DFT results

formula & case & theory & remark & ZPVE [eV] \\
\hline
gaseous Cr(C2Me2)(CO)4⁻ & doublet, anion of: (2-butyne)tetracarbonylchromium & ωB97X-D3(BJ) & - & 3.251 \\
gaseous ScCp2H⁻ & doublet, anion of: bis(cyclopentadienyl)hydridoscandium & ωB97X-D3(BJ) & - & 4.665 \\
gaseous CrO2(OH)(OiPr)⁺ & doublet, cation of: hydroxo(isopropoxo)dioxochromium & ωB97X-D3(BJ) & the ion is at best metastable & 3.204 \\
gaseous Sb(SiMe3)Cl2 & name: dichloro(trimethylsilyl)antimony & ωB97X-D3(BJ) & - & 3.125 \\
gaseous ScCl2(OtBu)⁻ & doublet, anion of: (tert-butoxo)dichloroscandium & ωB97X-D3(BJ) & - & 3.457 \\
gaseous Mo(CO)5(NMe3)⁻ & doublet, in loosely held pieces, anion of: pentacarbonyl(trimethylamine)molybdenum & ωB97X-D3(BJ) & - & 4.404 \\
gaseous PdF(acac)⁺ & doublet, cation of: (acetylacetonato)fluoropalladium & ωB97X-D3(BJ) & - & 3.105 \\
gaseous TiCl3(hmds) & name: (bis(trimethylsilyl)amido)trichlorotitanium & ωB97X-D3(BJ) & - & 6.434 \\
gaseous ScH(OiPr)2⁻ & doublet, anion of: hydridodiisopropoxoscandium & ωB97X-D3(BJ) & - & 5.427 \\